| Formula | Symmetry | System | Method | Remark | Result |
|---|---|---|---|---|---|
| hexagonal chromium disilicide | - | Ag_Si, 1 of 18 replaced | DFT-PBEsol | - | substitution energy 2.7 eV |
| WC-type tungsten mononitride | - | Cd_W, 1 of 18 replaced | r2SCAN-L | doubtful: it includes the strain energy of another functional's geometry | substitution energy 0.4 eV |
| intermetallic Mg₃Al | Fmmm | - | DFT (LDA) | - | density of states within about 0.4 eV of the Fermi level 0.405 states/eV per atom |
| ε-dititanium nitride | - | (101)-oriented surface, film 10.2 angstroms in thickness | N12 | doubtful: it includes the strain energy of another functional's geometry | surface energy 2.7 J/m2 |
| yttrium scandium gold germanide (YScAu₂Ge₂) | P3m1 | - | DFT (r2SCAN) | - | density of states within about 0.2 eV of the Fermi level 0.336 states/eV per atom |
| intermetallic YZr₂Ga | Cmcm | (110)-oriented surface, film 8.3 angstroms in thickness | rMS-RPBEl | - | work function 3.0 eV |
| cesium strontium chloride | P4/mbm | (100)-oriented surface, film 11.6 angstroms in thickness | hybrid DFT (HSE06) | - | electron affinity 1.8 eV |
| TiV2Mn | Immm | (100) surface, 8.8 Å film | DFT (r2SCAN) | doubtful | calculated band gap 0.0 eV |
| lutetium niobium vanadium oxide (Lu₂NbVO₈) | I4̄m2 | - | SCAN+rVV10 | - | onset of strong absorption (10 per μm) 4.133 eV; reflectance at 589 nm 14.19 %; refractive index at 589 nm 2.209; extinction coefficient at 589 nm 0.000; refractive index at 193 nm 2.289; extinction coefficient at 193 nm 1.059 |
| intermetallic Zr₃NbBi | - | (001) thin film, around 11 Å in thickness, indices relative to the ordered structure's axes | DFT-PBEsol | - | work function 4.2 eV |
| iron monoboride | Pnma | (001)-oriented surface, film 4.0 angstroms in thickness | WC | - | net moment 1.0 μB/atom |
| K2In2IBr5 | P1 | - | r2SCAN+D3(BJ) | - | volume 37 Å³/atom |